First-principles data

RPBE on r2SCAN+rVV10 geometries gives a zero-bias MIM junction of FE HfO₂(001) (Pca2_1) with W(110) on both sides (8 cation planes thick, bcc W strained to fit the film, abrupt single-domain model, polarization counted from cubic fluorite, with 1/2 O added for each outermost cation at its top interface, at the bottom electrode) (remark: the same calculation in r2SCAN+rVV10 missed its lab check; includes any change in the interface's bonding) a change in the electron barrier on polarization switching (pointing away from the electrode minus toward it) of -0.47 eV.
RPBE//rev-vdW-DF2 predicts that NiCl₂/N(CH₃)₂-covered δ-Ni₂Si(100) (b < a < c, Ni-terminated, 3.8 N(CH₃)₂/nm²) (A = 1.05 nm²) (remark: the same calculation in rev-vdW-DF2 missed its lab check on clean surfaces; the surface itself rearranges; the layer rearranges into a higher form than its reference, and a lower one may exist) has an adsorption energy (negative if bound) of -1.10 eV and a change in adsorption energy from the clean surface (positive if weaker) of 1.65 eV.
r2SCAN+rVV10 predicts that the reaction Si-O + H2S → Si-SH + H-O of one molecule with one Si-O bond in Si₂N₂O with an amorphous structure (at one 1.63 Å bond picked for a low transition state and for a low product, with the attacked Si bonded to 3 O and 1 N, and the leaving O to 2 Si at an angle of 120° to the bond, at the transition state) (remark: a learned potential made the glass; the attacked bond doesn't fully break) has an imaginary wavenumber with the rest of the glass held still of 907 cm-1, a distance from the attacked Si to the leaving O of 1.81 Å, a distance from the attacked Si to the molecule's S of 2.37 Å, a distance from the molecule's S to the transferred H of 1.53 Å and a distance from the leaving O to the transferred H of 1.30 Å.
r2SCAN ΔSCF on r2SCAN+rVV10 geometries gives a Si atom (in H6NSi2; bonded to 3 H and N; one of 2 alike) of the adsorbed product of the step SiH3(NSi2H6) → SiH3* + NSi2H6* on clean (100) surface of TiN (surface concentration Γ = 0.86 nm⁻²) (remark: its lab check passed, but had no case like this; the program warned about the relaxation's electronic state; the product may have lower forms) a core-level Si 2p3/2 binding energy (from the Fermi level, calibrated to one measured line) of 101.75 eV.
G0W0@ωB97X-D3(BJ)//ωB97X-D3(BJ) predicts that gaseous TiCp (name: (cyclopentadienyl)titanium) (remark: not checked against measurements; a ground state's spin is unsure) has a binding energy of occupied level 1 (counted from the highest, with levels of like energy grouped) of 5.8 eV, a binding energy of occupied level 2 (counted from the highest, with levels of like energy grouped) of 7.3 eV, a binding energy of occupied level 3 (counted from the highest, with levels of like energy grouped) of 7.7 eV, a binding energy of occupied level 4 (counted from the highest, with levels of like energy grouped) of 9.3 eV, a binding energy of occupied level 5 (counted from the highest, with levels of like energy grouped) of 13.4 eV and a binding energy of occupied level 6 (counted from the highest, with levels of like energy grouped) of 13.6 eV.
HSE06 on r2SCAN geometries gives a Ga atom (bonded to 4 O; 2.99 Å from the defect) at an O vacancy holding one H (charge +1; as H on metal; the missing O was bonded to 2 Ga and 1 Zn; nearest metals Zn at 1.6 Å, Ga at 1.7 Å, Ga at 3.1 Å, Ga at 3.1 Å and Ga at 3.3 Å) in a-In–Ga–Zn–O with cation ratio In:Ga:Zn = 1:4:1 (remark: such values missed their lab check; a learned potential made the glass) a quadrupole coupling C_Q of ⁷¹Ga of 11.8 MHz.
RPBE predicts that an aluminum interstitial in Ni₅Al₃ [Cmmm, No. 65] (with lattice parameters ordered a < b) (remark: the same calculation in r2SCAN missed its lab check on diffusion in compounds; its lowest form is Al on Ni's site plus Ni interstitial; a lower path may exist; the path runs obliquely to this direction) has a migration barrier (along b) of 1.34 eV and an activation energy of diffusion, formation plus migration (along b, stoichiometric crystal at 300 °C) of 4.94 eV.
HSE06 gives an In atom (bonded to 5 O at 2.08 to 2.21 Å and 1 N at 2.27 Å; bonded to the added N; 3.4 Å into the amorphous In2O3 from the interface) at an O vacancy with added N (charge +5; 1.6 Å into the amorphous In2O3 from the interface) in a stack of amorphous HfO₂ film on amorphous In₂O₃ (remark: one small model of the interface; includes a wider rearrangement of the stack; atoms move off their sites) an intrinsic-atomic-orbital (IAO) charge of In (ground state) of 1.22 e.
binary-encounter-Bethe (BEB) theory on G0W0 levels//ωB97X-D3(BJ) gives gaseous GeMe2(NMe2) (name: (dimethylamido)dimethylgermanium) (remark: not checked against measurements) an electron-impact ionization rate coefficient (Maxwellian electrons, kT = 2 eV) of 9.8e-16 m³/s, an electron-impact ionization rate coefficient (Maxwellian electrons, kT = 3 eV) of 5.7e-15 m³/s, an electron-impact ionization rate coefficient (Maxwellian electrons, kT = 5 eV) of 3.1e-14 m³/s and an electron-impact ionization rate coefficient (Maxwellian electrons, kT = 10 eV) of 1.5e-13 m³/s.
HISS gives vanadium (V, which isn't a vacancy) on Si's site next to a vacancy of C in 4H-SiC [P63mc] (on the hexagonal site of C and the hexagonal site of Si, net spin 1 μB at charge +2 and 2 μB at charge +1, in a metastable form at charge +2) (remark: such barriers missed their lab check, and real ones can be far lower) a classical capture barrier from the configuration-coordinate curves (hole capture at charge +1) of 0.01 eV and a Marcus capture barrier (hole capture at charge +1) of 0.01 eV.
rev-vdW-DF2 predicts that the band of the Ga-N stretch of NH2 bonded to Ga (2 modes per cell) at the reacting site before the step N-H* + SiMe3(NMe2) → N-SiMe3* + HNMe2 on GaN(101̄0) with NH₂ and H coadsorbed one per site on all first-layer Ga and N atoms respectively (simulation cell of 1.0 nm²) (remark: not checked against measurements) has an infrared intensity (per cell, field normal to the surface) of 26 km/mol.
r2SCAN+rVV10 gives initially bare W(100), after adsorbing 7.5 F per nm² (0.80 nm² cell) (remark: r2SCAN+rVV10's magnetism here may be an artefact) a mean Bader charge (added F bonded to 1 W) of -0.64 e and a mean F-W bond length (added F bonded to 1 W) of 1.864 Å.
HSE06 ΔSCF on r2SCAN+rVV10 geometries gives an N atom (in C6H18HfN3; bonded to 2 C and Hf) of the adsorbed product of the step Hf(NMe2)4 → Hf(NMe2)3* + NMe2* on clean β-Ga₂O₃(010) slab (surface concentration Γ = 0.73 nm⁻²) (remark: not checked against measurements; the surface is metastable, as it has a lower form; the product may have lower forms) a core-level N 1s binding-energy shift (relative to N bonded to 2 C and Hf in gaseous Hf(NMe2)4) of 0.93 eV.
rev-vdW-DF2//r2SCAN+rVV10 predicts that the reaction O(surface) + Br2(g) → 2 Br(surface) + 1/2 O2(g) on originally bare rutile-type SnO₂(110) slab with 0.8 O nm⁻² removed and 2 Br added in place of each (cell area 1.29 nm²) (remark: not checked against measurements; sensitive to the slab's thickness) has a mean reaction energy (from zero up to this coverage) of -0.68 eV.
r2SCAN + Kubo-Greenwood on PBEsol geometries gives randomly placed Mn atoms on Ru sites in Ru [P63/mmc] (3.1 per 100 lattice sites, begun with parallel moments, atoms at rest, averaged over directions) (remark: functionals differ widely on it; some moments ended antiparallel, which may not be the lowest order; this functional tends to overestimate metals' moments) a residual resistivity of one spin channel alone (spin parallel to the starting moments) of 11 μΩ cm and a residual resistivity of one spin channel alone (spin antiparallel to the starting moments) of 20 μΩ cm.
DD-r2SCAN predicts that Bi on Ga's site in zinc-blende GaAs [F-43m] (net spin 1 μB at charge +1 and 0 μB at charge 0) has a mass-weighted displacement ΔQ between the charge states (+1/0) of 1.38 amu^½ Å and a largest displacement of an atom between the charge states (+1/0) of 0.05 Å.
PBEsol on HSE06 geometries predicts that hafnium-site niobium complexed with hafnium-site calcium in monoclinic HfO₂ [P2₁/c, No. 14] (charge -2, spin 1/2, about C1 symmetry, nucleus: Hf with 7 O at 2.05 to 2.24 Å, 3.41 Å from the atom with the most spin) has a net spin on the atom (in its Voronoi cell) of 0.009 electrons.
r²SCAN predicts that Er-substituted polar orthorhombic HfO₂ with Er on 6.25% of cation sites and 1.56% of the O sites vacant to compensate it (film orientation (111), biaxial strain -2%, one Hf₃₀Er₂O₆₃ SQS, switching path: uniform, via tetragonal) (remark: not checked against measurements) has a switching barrier of 53.5 meV per formula unit, an energy of the reversed state relative to the start, with the dopants left in place of 17.9 meV per formula unit and a spontaneous polarization (half the charge switched along c) of 50.9 μC/cm².
r2SCAN+rVV10 gives calcium- and germanium-codoped wurtzite GaN, with 12.5% and 12.5% of cation sites occupied, respectively (zero stress, one Ga₃₆Ca₆Ge₆N₄₈ special quasirandom structure (SQS)) a mean Born effective charge of Ga (perpendicular to c) of 2.68 e, a mean Born effective charge of Ga (along c) of 2.78 e, a mean Born effective charge of Ge (perpendicular to c) of 3.13 e, a mean Born effective charge of Ge (along c) of 3.17 e, a mean Born effective charge of Ca (perpendicular to c) of 2.16 e and a mean Born effective charge of Ca (along c) of 2.21 e.
r²SCAN gives aluminum-site titanium complexed with aluminum-site calcium in AlN (charge 0, atom: Ti with 4 N at 1.85 to 1.96 Å, part of the defect) a Bader charge of Ti (ground state) of 1.97 e.
rev-vdW-DF2 gives the band of the bend of CH bonded to two C and Ru (mixed with the C-C stretch of CH bonded to two C and Ru; the 2nd highest in wavenumber of 5 such; 2 modes per cell) at the reacting site after the step O-H* + Ru(EtCp)2 → O-Ru(EtCp)* + EtCpH on hydroxylated α-Al₂O₃(0001) slab bearing 15.3 bridging OH per square nanometer of surface (simulation cell of 1.4 nm²) (remark: not checked against measurements; the product may have lower forms) an infrared intensity (per cell, field normal to the surface) of 2.5 km/mol.
optB88-vdW//rev-vdW-DF2 gives the reaction Ir(cod)(Cp)* → Ir(cyclo[CCHCHCHCH])(cod)* + H* on Ir(111) precovered with 5.6 CO per nm² (1.61 nm² cell, cod: 1,5-cyclooctadiene) (remark: the same calculation in rev-vdW-DF2 missed its lab check on clean surfaces' barriers; the barrier may be too low, as DFT didn't follow the whole path) an activation barrier from the adsorbed reactant of 0.02 eV and an energy of the transition state less that on the clean surface, both relative to the gas of -0.02 eV.
harmonic transition-state theory on RPBE//rev-vdW-DF2 predicts that the reaction Sc(Me-amd)3* → Sc(CH3NC(CH3)NCH2)(Me-amd)2* + H* on Al/Sc-terminated Al3Sc(111) precovered with 2.0 Me-amd per nm² (2.03 nm² cell, Me-amd: N,N'-dimethylacetamidinate) (remark: the layer rearranges into a higher form than its reference, and a lower one may exist; any barrier to entering the layer is left out; may be too fast, as any rise to the separated fragments isn't counted) has a log10 of the reaction probability per collision from the gas (300 °C, if the layer doesn't block it) of -42.1.
DD-r2SCAN gives an oxygen vacancy complexed with zinc-site gallium in ZnO (net spin moment: 0 μB for charge +3, 1 μB for charge +2, metastable defect configuration for charge +2) (remark: one charge is never the lowest (negative U); the pair isn't bound at some charges; from an extrapolated curve; such values missed their lab check) a relaxation energy (charge +2, from the geometry of charge +3) of 1.00 eV and a Huang Rhys factor (charge +2, from the geometry of charge +3) of 53.
HSE06 on r2SCAN geometries gives an O atom (of a hydroxyl; neighbours Zn at 2.00 Å (which has 4 O), In at 2.20 Å (5 O), In at 2.22 Å (5 O); H at 1.009 Å; 1.01 Å from the defect) at an O vacancy holding two H (charge +2; as one H on metal and a hydroxyl; the missing O was bonded to 2 In and 2 Zn; nearest metals Zn at 1.9 Å, In at 2.1 Å, Zn at 2.6 Å, In at 3.0 Å and In at 3.6 Å) in In-Zn-O in the amorphous phase (In:Zn at. ratio 1:1) (remark: such values missed their lab check; a learned potential made the glass) a quadrupole coupling C_Q of ¹⁷O of -3.64 MHz and a field-gradient asymmetry η of 0.42.
LAK on r2SCAN geometries predicts that a Zn atom (bonded to 4 O at 1.95 to 2.03 Å) in a-In–Ga–Zn–O with cation ratio In:Ga:Zn = 1:1:4 (melt-quench model no. 6, without defects) (remark: such values missed their lab check; a learned potential made the glass) has a quadrupole coupling C_Q of ⁶⁷Zn of -6.1 MHz.
RPBE//rev-vdW-DF2 gives AlH(CH₃)₂(ads) → AlH(CH₃)(ads) + CH₃(ads) on Al₃Ti(110) (Al termination, F precoverage 15.0 nm⁻²) (A = 1.4 nm²) (remark: the layer has a lower arrangement that the search missed; the barrier may be too high, as the path starts above the reactants' lowest state; the saddle has no imaginary mode on a rigid slab; the surface itself rearranges; the layer rearranges into a higher form than its reference, and a lower one may exist; may include a further rebuilding of the surface; the saddle is mainly another motion than the bond's breaking) an energy of the transition state relative to the gas-phase reactant of 1.43 eV.
LAK on r2SCAN geometries predicts that an O atom (bonded to 2 Ga and 1 Zn; 2.59 Å from the defect) at interstitial H (charge -1; as a hydroxyl; nearest metals Zn at 2.5 Å, Ga at 2.5 Å, Zn at 2.6 Å, Ga at 2.7 Å and Zn at 2.8 Å) in amorphous In-Ga-Zn oxide (In:Ga:Zn = 1:1:2) (remark: such values missed their lab check; a learned potential made the glass; metals trap two of the electrons, and in HSE06 such forms are almost never as stable as charge +1; includes a lasting rearrangement of the glass) has a quadrupole coupling C_Q of ¹⁷O of 4.80 MHz.
r2SCAN+rVV10 on rev-vdW-DF2 geometries gives an ordered monolayer of the thiol C18H38S (R-SH → RS* + ½ H2, R = octadecyl) on (111) face of bare aluminum (3.63 molecules per square nanometre, with 1 in the computational cell) (remark: not checked against measurements; a thicker slab binds a little more weakly) a reaction energy per molecule (from the uncoated surface and the gas, negative if favourable) of -2.66 eV.
LAK on r2SCAN geometries gives an In atom (bonded to 5 O; 3.94 Å from the defect) at interstitial H (charge +1; as a hydroxyl; nearest metals Ga at 2.6 Å, Ga at 2.6 Å, In at 2.7 Å, Zn at 2.8 Å and Ga at 2.8 Å) in a-In–Ga–Zn–O with cation ratio In:Ga:Zn = 2:3:1 (remark: such values missed their lab check, which had only other elements; a learned potential made the glass; includes a lasting rearrangement of the glass) a quadrupole coupling C_Q of ¹¹⁵In of -310 MHz.
rev-vdW-DF2 gives subsurface F interstitial in Si-terminated h-MoSi₂(101̄1) (F adlayer at 9.8 at./nm² (7 at./cell), most weakly held atom buried at its energetically preferred site no more than 2.15 Å down, rest of the layer still on the surface) (remark: this method missed its lab check on pure metals; a whole plane shifted sideways, so it may depend on the slab's size; reference state: metastable, as a structure with a displaced host atom lies lower) an energy relative to F on the surface of 3.82 eV.
HSE06 on r2SCAN geometries predicts that Al_Zn-doped cubic ZnS (F-43m) at 6.25% Zn-site occupancy (1.6×10^21 cm^-3) (neutral dopants on a regular lattice, r2SCAN cell of the dopant-free crystal, SOC off) (remark: not checked against measurements) has a number of free electrons per dopant of 1 and a calculated band gap of the undoped host of 3.355 eV.